Calculated properties

* Ge7C [Cm]: r²SCAN wavenumber of the lowest-lying optical phonon at the Brillouin zone centre (negative if imaginary) 70.06 1/cm
* chalcopyrite GaAlAs2 [I-42d]: HSE (remark: doubtful: it includes the strain energy of another functional's geometry) energy per atom referenced to the R3m structure 1.11 meV/atom
* Ba2TiPtO6 [Fm-3m], on the lattice of Ba2ZrPtO6: HSE theoretical E_g (direct) 2.204 eV
* GaInBP3 [P3m1], +1% biaxial strain in the (0001) plane, other dimensions held: MN15 theoretical E_g (direct) 2.456 eV
* chromium diarsenide [C2/m], +4.5% uniaxial strain along [001]: OFR2 cell volume per atom 15.3 Å3/atom
* ordered BeZn1.5Cd0.5SeTe2 [C2], -2% uniaxial strain along [100]: GGA-PBEsol cell volume per atom 24.7 Å3/atom
* zirconium niobium vanadium nitride (ZrNb4VN6) [R3]: r²SCAN bulk resistivity at room temperature 50.0 uOhm cm
* rubidium sodium mercury fluoride (RbNaHgF6) [P312], on the lattice of CsNaHgF6: HISS+SOC (remark: doubtful) theoretical E_g (direct) 1.493 eV
* BaSrPtSi [R3m]: r²SCAN bulk resistivity at room temperature 75.3 uOhm cm
* CuNa2PS4 [I-4]: r²SCAN electron effective mass m* 1.71 m₀
* lithium metathiogermanate [Imm2]: r²SCAN wavenumber of the lowest-lying optical phonon at the Brillouin zone centre (negative if imaginary) 92.67 1/cm
* niobium telluride (Nb3Te4) [P6_3/m]: vdW-DF3-opt2 electronic DOS in a window of about ±0.4 eV centered on the Fermi energy 0.465 states/eV per atom
* Cd4SSe3 [Pm], +1.6% biaxial strain in the (001) plane, other dimensions held: HLE17 theoretical E_g (direct) 1.514 eV
* sodium gold hydride (Na2AuH5) [I4mm]: PET-OMAD-S (machine-learned potential) wavenumber of the lowest-lying optical phonon at the Brillouin zone centre (negative if imaginary) 115.4 1/cm
* tantalum titanium nitride (Ta2TiN3) [P-62c]: LAK electronic DOS in a window of about ±0.4 eV centered on the Fermi energy 0.241 states/eV per atom
* InSbSe4 [C2/m]: optB88-vdW ΔH_f -0.23 eV/atom